DFT results

Calculations on a (110) film of VPt8 (about 12 Å thick, with Au for the outermost Pt) with DFT (PBEsol) yield a mean nearest-neighbour distance of 2.673 Å, an out-of-plane distance between the outermost atoms of 10.03 Å and a first-neighbor distance from a substitutional site to the film's host atoms of 2.778 Å. Calculations on neutral interstitial Ag in Ag3SSe3Ta (R3m) (32-site supercell) with r2SCAN meta-GGA (remark: doubtful: the result may have an error that comes from the set-up or the analysis) yield a maximum change in position of a host atom of 3.012 Å. With r2SCAN+SOC, we obtain for a Fe dopant on a Hf site in AlB2-type hafnium diboride (P6/mmm) (on 1 of 8 sublattice sites) a magnitude of the largest atomic orbital magnetic moment of 0.096 μ_B. With B3PW91, we obtain for a Tl dopant on an In site (site 1 of 2) in AcBr6In2Rb (R3) (on 1 of 6 sublattice sites) a calculated width of the largest electronic gap close to EF of 4.489 eV and a calculated electronic gap between occupied and empty levels of 4.489 eV. With PBEsol+SOC, we obtain for CoRu2(0001) (P-3m1) (6.3-Å-thick slab) a vacuum work function of 5.36 eV. Calculations on an In dopant on a Ta site in tantalum(IV) sulfide (R-3m) (8.33% In substitution) with OFR2 (remark: doubtful: the cells may differ in a second way, such as a distortion that only some of them made, so their differences needn't come from the stated change) yield a mean density of states in a window of roughly ±0.4 eV centred on EF of 0.313 states/eV per atom. With DFT-LDA, we obtain for an As dopant on a N site in In2La6N (Fm-3m) (on 1 of 4 sublattice sites) a mean density of states in a window of roughly ±0.4 eV centred on EF of 1.004 states/eV per atom. With DFT-LDA, we obtain for strontium mononitride (C2/m) a mean density of states in a window of roughly ±0.2 eV centred on EF of 0.527 states/eV per atom. Calculations on CuPt2Ti3 (P4/mmm) with DFT (PBEsol) yield an average volume per atom of 14.6 A^3/atom. With r2SCAN meta-GGA, we obtain for the neutral O vacancy in BiMg2O4 (I4_1/amd) (28-site supercell) a mean outward relaxation of the nearest neighbours around the defect of 0.123 Å and a maximum change in position of a host atom of 0.235 Å. With vdW-DF3-opt2, we obtain for Pt3Ta4Ti (Cmmm) (remark: doubtful: it includes the strain energy of another functional's geometry) an excess enthalpy over a mechanical mixture of Cmmm Ta5Pt3 and Cmmm Ti5Pt3 of -1.411 meV per atom. With DFT (PBEsol), we obtain for a neutral Ga vacancy in Mg3Ni2Ga (Fd-3m) (24-atom cell) a mean density of states in a window of roughly ±0.4 eV centred on EF of 0.541 states/eV per atom.